Compound; Space group; Case; Method; Remark; Result
cubic In3AlAs4; No. 215; Sr dopant on an Al site, an ordered alloy; r²SCAN+rVV10; -; Bader charge of the Sr atom (defect charge -1) 1.42 e
antimonselite (Sb2Se3); -; Sr dopant on a Sb site, on the 4c site with 6 Se neighbours at a mean 2.95 Å; r²SCAN+rVV10; -; "Bader charge of the Sr atom (defect charge +1) 1.49 e; Bader charge of the Sr atom (defect charge -1) 1.50 e"
Pb2ZrTiO6; R3m; Sr on Pb's site, on the 3a site with 9 O neighbours at a mean 2.77 Å; r2SCAN meta-GGA; this charge state isn't settled; "Bader charge of the Sr atom (defect charge +4) 1.67 e; Bader charge of the Sr atom (defect charge 0) 1.64 e"
(111) SrF2; -; top Sr atom (originally bonded to 7 F) carrying 2 I (the surface has 2 F fewer), 1.29 nm² cell; r²SCAN+rVV10; a state may be metastable; "Bader charge of the Sr atom 1.66 e; total Bader charge of the ligands -1.56 e; outward displacement of the Sr atom 0.04 Å; length of the Sr atom's shortest bond to the surface 2.40 Å; number of the Sr atom's remaining bonds to the surface 5"
cubic InAl3As4; No. 215; Sr dopant on an In site, an ordered alloy; r2SCAN meta-GGA; -; Bader charge of the Sr atom (defect charge -1) 1.40 e
MgZn7Se8; F-43m; Sr on Zn's site, an ordered alloy, on the 4b site with 4 Se neighbours at a mean 2.47 Å; r2SCAN meta-GGA; -; Bader charge of the Sr atom (defect charge 0) 1.49 e